Simulation summary

According to DFT-r2SCAN, BaY2Si2O8 (P3) has a net magnetization of 0.00 μ_B/atom.
According to r2SCANh, Tl4ZrTi2O8 (C2/m) has a net magnetization of 0.00 μ_B/atom.
At the r2SCAN+rVV10 level, TlSbSe2 (P21/m) shows a net magnetization of 0.00 μ_B/atom.
According to DFT-r2SCAN, AgScSe2 (I41/amd) has a net magnetization of 0.00 μ_B/atom.
According to DFT-HSE06, MgZnSeS (P3m1) has a net magnetization of 0.00 μ_B/atom.
At the DFT-r2SCAN level, ScCu2Si2 (I4/mmm) shows a net magnetization of 0.00 μ_B/atom.
According to DFT-r2SCAN, AlVO4 (I41md) has a net magnetization of 0.00 μ_B/atom.
According to DFT-r2SCAN, Hf14Zr2C9 (R-3m) has a net magnetization of 0.00 μ_B/atom.
According to DFT-r2SCAN, Cd4SeS3 (P-43m) has a net magnetization of 0.00 μ_B/atom.
At the r2SCAN+U level, CaNi3O7 (R-3) shows a net magnetization of 0.00 μ_B/atom.
According to r2SCAN+rVV10, KHg (Pm-3m) has a net magnetization of 0.00 μ_B/atom.
According to DFT-PBEsol, Sc2SeS (P63/mmc) has a net magnetization of 0.00 μ_B/atom.
According to DFT-r2SCAN, Cu13Al2SnS16 (Cm) has a net magnetization of 0.00 μ_B/atom.
At the DFT-r2SCAN level, Cs3RbSnO4 (P21/c) shows a net magnetization of 0.00 μ_B/atom.
At the DFT-r2SCAN level, Sc3Zr2N5 (R-3m) shows a net magnetization of 0.00 μ_B/atom.
At the DFT-r2SCAN level, K4LiAlO4 (Pbca) shows a net magnetization of 0.00 μ_B/atom.
At the DFT-PBEsol level, SrRh4B4 (Cmmm) shows a net magnetization of 0.00 μ_B/atom.
At the DFT-r2SCAN level, Y3Al3V2O12 (Ia-3d) (remark: the magnetic order is undecided) shows a net magnetization of 0.20 μ_B/atom.
At the r2SCAN+rVV10 level, Tl2GeTe4 (Pnma) shows a net magnetization of 0.00 μ_B/atom.
According to DFT-r2SCAN, Tb2Au2In (P4/mbm) (remark: 4f moments left out) has a net magnetization of 0.00 μ_B/atom.
According to DFT-r2SCAN, TaNb2VIr4Ge4 (Pm) has a net magnetization of 0.12 μ_B/atom.
According to DFT-HSE06, K6Mg3As4S12 (I-43d) has a net magnetization of 0.00 μ_B/atom.
According to DFT-r2SCAN, NaTl6In7S14 (R-3) has a net magnetization of 0.00 μ_B/atom.
At the DFT-r2SCAN level, Cu2HgSiTeS3 (Cm) shows a net magnetization of 0.00 μ_B/atom.
At the r2SCAN+rVV10 level, LuScBr4Cl2 (C2/m) shows a net magnetization of 0.00 μ_B/atom.
According to rev-vdW-DF2, BaCd2BiSb (Pnma) has a net magnetization of 0.00 μ_B/atom.
According to DFT-r2SCAN, NbMo2Al (Cmmm) has a net magnetization of 0.00 μ_B/atom.
According to HSE06+D3, TeO2 (Fdd2) has a net magnetization of 0.00 μ_B/atom.
At the DFT-r2SCAN level, Ba2Be2ZrO6 (R-3m) shows a net magnetization of 0.00 μ_B/atom.
According to DFT-r2SCAN, Li2AlC (R3m) has a net magnetization of 0.00 μ_B/atom.
At the DFT-r2SCAN level, Hg2As3P (P212121) shows a net magnetization of 0.00 μ_B/atom.
At the rev-vdW-DF2 level, AlTa4Te4 (Pbam) shows a net magnetization of 0.00 μ_B/atom.